Computed values

Within harmonic transition-state theory on RPBE//rev-vdW-DF2, the reaction Ru(C2H5)Cp(CO)2* → RuCp(CO)2* + C2H5* on Ru(0001) precovered with 7.5 NH per nm² (periodic surface cell of 1.59 square nanometres) (remark: the layer has a lower arrangement that the search missed; may be too fast, as any rise to the separated fragments isn't counted; the reactant is unbound in this method, so this means little) is found to have a log10 of the forward rate constant in s⁻¹ (200 °C) of -0.2, a log10 of the forward rate constant in s⁻¹ (300 °C) of 2.1 and a log10 of the forward rate constant in s⁻¹ (400 °C) of 3.8.
Within harmonic transition-state theory on RPBE//rev-vdW-DF2, the dissociation of adsorbed Al(C₂H₅)₃ into adsorbed Al(C₂H₅)₂ and C₂H₅ on mixed Al/Rh-terminated RhAl(110) precovered with 15.8 aluminum atoms per nm² (periodic surface cell of 1.01 square nanometres) (remark: the surface itself rearranges; may be too fast, as any rise to the separated fragments isn't counted) is found to have a log10 of the forward rate constant in s⁻¹ (200 °C) of 13.0, a log10 of the forward rate constant in s⁻¹ (300 °C) of 13.0, a log10 of the forward rate constant in s⁻¹ (400 °C) of 13.0 and a log10 of the reaction probability per collision from the gas (300 °C) of -4.7.
Within harmonic transition-state theory on rev-vdW-DF2, CHCHCHCH* dissociation to CHCHCH* + CH* on Ni₂Al₃(101̄1)-Al (remark: this method missed its lab check on barriers) is found to have a log10 of the forward rate constant in s⁻¹ (200 °C) of 4.6, a log10 of the forward rate constant in s⁻¹ (300 °C) of 6.1, a log10 of the forward rate constant in s⁻¹ (400 °C) of 7.2 and a log10 of the backward rate constant in s⁻¹ (300 °C, per site at unit coverages) of -6.6.
Within harmonic transition-state theory on RPBE//rev-vdW-DF2, the reaction CH3CH2CH2CH2* → CH3CH2CH2CH* + H* on Ir(100) is found to have a log10 of the forward rate constant in s⁻¹ (200 °C) of 12.6, a log10 of the forward rate constant in s⁻¹ (300 °C) of 12.7, a log10 of the forward rate constant in s⁻¹ (400 °C) of 12.8 and a log10 of the backward rate constant in s⁻¹ (300 °C, per site at unit coverages) of 7.9.
the reaction SiCH3* + H* → CH4* + Si* on Sc/Si-terminated ScSi(010) (axes c < a < b) was studied in harmonic transition-state theory on optB88-vdW//rev-vdW-DF2 (remark: the same calculation in rev-vdW-DF2 missed its lab check on barriers; only an estimate, as no saddle converged), where its log10 of the forward rate constant in s⁻¹ (200 °C, per site at unit coverages) equals 1.4, its log10 of the forward rate constant in s⁻¹ (300 °C, per site at unit coverages) equals 3.5, its log10 of the forward rate constant in s⁻¹ (400 °C, per site at unit coverages) equals 5.0 and its log10 of the backward rate constant in s⁻¹ (300 °C, per site at unit coverages) equals -0.2.
the reaction CH3CH(CH3)OH* → CH3CH(CH3)O* + H* on Mo(110) precovered with 5.3 I per nm² (1.12 nm² cell) was studied in harmonic transition-state theory on RPBE//rev-vdW-DF2 (remark: may be too fast, as any rise to the separated fragments isn't counted; the reactant is unbound in this method, so this means little), where its log10 of the forward rate constant in s⁻¹ (200 °C) equals 7.9, its log10 of the forward rate constant in s⁻¹ (300 °C) equals 8.7 and its log10 of the forward rate constant in s⁻¹ (400 °C) equals 9.3.
Within harmonic transition-state theory on r2SCAN+rVV10//rev-vdW-DF2, the splitting of surface-bound CH₂C into adsorbed CHC and one hydrogen adatom on the aluminum-terminated (110) face of Al₃Ti precovered with 10.7 carbon atoms per square nanometer (periodic surface cell of 1.4 square nanometres) (remark: the same calculation in rev-vdW-DF2 missed its lab check on clean surfaces' barriers; the surface itself rearranges; the layer rearranges into a lower form than its reference; the layer has a lower arrangement that the search missed; counts from the reactant's rearranged layer; may include a further rebuilding of the surface) is found to have a log10 of the forward rate constant in s⁻¹ (200 °C) of 6.9, a log10 of the forward rate constant in s⁻¹ (300 °C) of 8.0 and a log10 of the forward rate constant in s⁻¹ (400 °C) of 8.7.
Within harmonic transition-state theory on rev-vdW-DF2, the reaction IrF6* → IrF5* + F* on Si-terminated IrSi(011) (axes b < a < c) precovered with 7.6 CH3 per nm² (periodic surface cell of 1.57 square nanometres) (remark: this method missed its lab check on clean surfaces' barriers; the layer rearranges into a higher form than its reference, and a lower one may exist; may be too fast, as any rise to the separated fragments isn't counted) is found to have a log10 of the forward rate constant in s⁻¹ (200 °C) of 10.2, a log10 of the forward rate constant in s⁻¹ (300 °C) of 10.5 and a log10 of the forward rate constant in s⁻¹ (400 °C) of 10.8.
the dissociation of adsorbed cyclo[C(CH₂)CHCHCHCH] into adsorbed cyclo[C(CH)CHCHCHCH] and adsorbed H on the Si-terminated (210) surface of HfSi (cell axes ordered b < c < a) was studied in harmonic transition-state theory on RPBE//rev-vdW-DF2, where its log10 of the forward rate constant in s⁻¹ (200 °C) equals 0.2, its log10 of the forward rate constant in s⁻¹ (300 °C) equals 2.4, its log10 of the forward rate constant in s⁻¹ (400 °C) equals 4.0, its log10 of the backward rate constant in s⁻¹ (300 °C, per site at unit coverages) equals 7.4 and its log10 of the reaction probability per collision from the gas (300 °C) equals -6.1.
CH₃CH* → CH₃C* + H* on Si/Ti-terminated Ti₅Si₃(0001) was studied in harmonic transition-state theory on RPBE//rev-vdW-DF2 (remark: the program warned about an electronic state), where its log10 of the forward rate constant in s⁻¹ (200 °C) equals 8.4, its log10 of the forward rate constant in s⁻¹ (300 °C) equals 9.2, its log10 of the forward rate constant in s⁻¹ (400 °C) equals 9.8 and its log10 of the backward rate constant in s⁻¹ (300 °C, per site at unit coverages) equals 0.0.
Within harmonic transition-state theory on r2SCAN+rVV10//rev-vdW-DF2, the reaction SiH3CH3* → CH3* + SiH3* on Si-terminated PtSi(011) (axes b < a < c) precovered with 6.3 Cl per nm² (periodic surface cell of 1.58 square nanometres) (remark: the same calculation in rev-vdW-DF2 missed its lab check on clean surfaces' barriers; the surface itself rearranges; only an estimate, as no saddle converged) is found to have a log10 of the forward rate constant in s⁻¹ (200 °C) of -12.5, a log10 of the forward rate constant in s⁻¹ (300 °C) of -8.5, a log10 of the forward rate constant in s⁻¹ (400 °C) of -5.8 and a log10 of the backward rate constant in s⁻¹ (300 °C, per site at unit coverages) of -2.6.
Within harmonic transition-state theory on optB88-vdW//rev-vdW-DF2, the surface step Al(C₂H₅)₃* → Al(C₂H₅)₂* + C₂H₅* on Al-terminated ZrAl₃(110) with the D0₂₃ structure (remark: the same calculation in rev-vdW-DF2 missed its lab check on barriers; it probably has a faster way to split; the saddle is mainly another motion than the bond's breaking; a reactant or product has no intact minimum; further bonds break past the saddle) is found to have a log10 of the forward rate constant in s⁻¹ (200 °C) of 12.4, a log10 of the forward rate constant in s⁻¹ (300 °C) of 12.4, a log10 of the forward rate constant in s⁻¹ (400 °C) of 12.5 and a log10 of the reaction probability per collision from the gas (300 °C) of 0.0.
the reaction cyclo[C(CH3)(O)CHCCCH]* → CH3C(O)CHCCCH* on Rh(100) was studied in harmonic transition-state theory on rev-vdW-DF2 (remark: this method missed its lab check on barriers), where its log10 of the forward rate constant in s⁻¹ (200 °C) equals 2.7, its log10 of the forward rate constant in s⁻¹ (300 °C) equals 4.7, its log10 of the forward rate constant in s⁻¹ (400 °C) equals 6.1 and its log10 of the backward rate constant in s⁻¹ (300 °C) equals -3.0.
Within harmonic transition-state theory on rev-vdW-DF2, the surface reaction SiHCl₃* → SiCl₃* + H* on silicon-terminated Mo₃Si(110) precovered with 3.7 PF₃/nm² (periodic surface cell of 1.35 square nanometres) (remark: this method missed its lab check on clean surfaces' barriers; may be too fast, as any rise to the separated fragments isn't counted) is found to have a log10 of the forward rate constant in s⁻¹ (200 °C) of 7.7, a log10 of the forward rate constant in s⁻¹ (300 °C) of 8.4 and a log10 of the forward rate constant in s⁻¹ (400 °C) of 8.9.
Within harmonic transition-state theory on optB88-vdW//rev-vdW-DF2, the dissociation of adsorbed ZrF₄ into adsorbed ZrF₃ and adsorbed F on the Si-terminated (021) surface of ZrSi₂ (c < a < b setting) (remark: the same calculation in rev-vdW-DF2 missed its lab check on barriers; an earlier saddle may be higher; only an estimate, as no saddle converged) is found to have a log10 of the forward rate constant in s⁻¹ (200 °C) of 8.7, a log10 of the forward rate constant in s⁻¹ (300 °C) of 9.7, a log10 of the forward rate constant in s⁻¹ (400 °C) of 10.3, a log10 of the backward rate constant in s⁻¹ (300 °C, per site at unit coverages) of 8.2 and a log10 of the reaction probability per collision from the gas (300 °C) of 0.0.
the splitting of surface-bound SiH₃N(CH₃)₂ into adsorbed SiH₂N(CH₃)₂ and one hydrogen adatom on the silicon-terminated (112) face of tetragonal MoSi₂ precovered with 6.5 bromine atoms per square nanometer (periodic surface cell of 1.24 square nanometres) was studied in harmonic transition-state theory on optB88-vdW//rev-vdW-DF2 (remark: the same calculation in rev-vdW-DF2 missed its lab check on clean surfaces' barriers; the surface itself rearranges; the layer rearranges into a higher form than its reference, and a lower one may exist; the layer has a lower arrangement that the search missed; may be too fast, as any rise to the separated fragments isn't counted), where its log10 of the forward rate constant in s⁻¹ (200 °C) equals 3.8, its log10 of the forward rate constant in s⁻¹ (300 °C) equals 5.6 and its log10 of the forward rate constant in s⁻¹ (400 °C) equals 6.9.